First-principles data

* Mg6O4SSe in P-3m1, m/n superlattice, m = 2, n = 2: DFT-PBEsol theoretical energy gap 0.0 eV
* Li4S4Ti in I-42m: PBE+rVV10L theoretical energy gap 2.4 eV
* Bi2Te2Se, sheet, two layers, turned 180°, Te over Te: DFT (LDA) theoretical energy gap 0.6 eV
* Bi2S3, atomically thin sheet, bilayer, parallel stacking, S over Bi: HSE06+D3(BJ) theoretical energy gap 1.4 eV
* AlAs3In2 in P3m1: GW (G0W0 from PBEsol) theoretical energy gap 0.8 eV
* ordered In0.5Ga0.5S, atomically thin sheet, untwisted bilayer, S facing a hollow of the other layer: DFT-HSE06 theoretical energy gap 2.4 eV
* AuPdSn8 in C222: PW91 theoretical energy gap 0.0 eV
* BiLuPSc in P2/m, m/n superlattice, m = 1, n = 1: DFT-PBE theoretical energy gap 0.0 eV
* PtSe2, atomically thin sheet: DFT-r2SCAN theoretical energy gap 1.5 eV
* SiGeS4 in Pccm, 1 + 1 superlattice: RPBE+D3 theoretical energy gap 2.3 eV
* InS, sheet: PBE+D3 theoretical energy gap 1.9 eV
* Ga2SbBi in R3m: DFT-HSE06 theoretical energy gap 0.0 eV